Calculated properties

When Tl3AsSe3 (R3m) is measured, a = 9.8, c = 7.08 Å. GGA-PBEsol gives rhombohedral Tl3AsSe3 (R3m, #160) a lattice constant c of 7.060 Å.